First-principles data

Q: What does r2SCAN on r2SCAN+rVV10 geometries give for a surface W atom (bonded to 2 O and 10 W, and to S of the adsorbate; 1.1 Å below the adsorbate-free surface's top heavy atom) beside reacted EtSH (split into C2H5S (on W) and H (on W)) on W(110)-(2×1)-O (θ = 1/2, 3-fold hollow sites) (coverage 0.88 per nm²) (remark: other products may be lower)?
A: The Bader charge of W (ground state) is 0.77 e and the Bader charge of W (with the core hole, counting its charge) is 0.22 e.

Q: What does r2SCAN give for a N–Nb defect pair (NS–NbW) in 2H-tungsten disulfide (2H polytype, at the measured lattice, charge 0)?
A: The Bader charge of W (mean over 2 atoms 2.4 Å from the defect's centre) is 1.53 e, the Bader charge of S (one atom 2.4 Å from the defect's centre) is -0.71 e, the Bader charge of S (mean over 2 atoms 2.7 Å from the defect's centre) is -0.73 e, the Bader charge of S (mean over 2 atoms 3.2 Å from the defect's centre) is -0.74 e, the Bader charge of W (mean over 2 atoms 3.4 Å from the defect's centre) is 1.37 e and the Bader charge of S (mean over 2 atoms 3.4 Å from the defect's centre) is -0.70 e.